Simulation summary

r2SCAN run on zirconium iridium silicide ZrIrSi₂ [No. 63] finished: absorptive part of the interband relative permittivity at 3 eV = 14, absorptive part of the interband relative permittivity at 5 eV = 11
r2SCAN run on neodymium platinum antimonide NdPtSb [No. 186] finished: absorptive part of the interband relative permittivity at 3 eV = 10, absorptive part of the interband relative permittivity at 5 eV = 9.8
r2SCAN run on Ca2PtSn3 [Fmmm] finished: absorptive part of the interband relative permittivity at 3 eV = 13, absorptive part of the interband relative permittivity at 5 eV = 6.2
r2SCAN run on LaAu8Zn4 [I4/mmm] finished: absorptive part of the interband relative permittivity at 0.5 eV = 75, absorptive part of the interband relative permittivity at 0.75 eV = 74, absorptive part of the interband relative permittivity at 1 eV = 57, absorptive part of the interband relative permittivity at 1.25 eV = 43, absorptive part of the interband relative permittivity at 1.5 eV = 28, absorptive part of the interband relative permittivity at 2 eV = 13
r2SCAN+rVV10 run on Ag₂PSe₅ [No. 1] finished: absorptive part of the interband relative permittivity at 3 eV = 9.6, absorptive part of the interband relative permittivity at 5 eV = 7.5
r2SCAN+rVV10 run on Bi₂Sr₆NS [No. 225] finished: absorptive part of the interband relative permittivity at 3 eV = 12, absorptive part of the interband relative permittivity at 5 eV = 3.0
r2SCAN run on Ca2Rh5InGe2 [P4/mbm] finished: absorptive part of the interband relative permittivity at 3 eV = 9.1, absorptive part of the interband relative permittivity at 5 eV = 8.1
r2SCAN run on Ag₃Au₅ intermetallic [No. 25] finished: absorptive part of the interband relative permittivity at 3 eV = 7.1, absorptive part of the interband relative permittivity at 5 eV = 4.4